Calculated properties

When MgIn₂ZrN₄ (Pmm2) is calculated with GGA-PBEsol, the formation energy per atom is -0.59 eV atom⁻¹.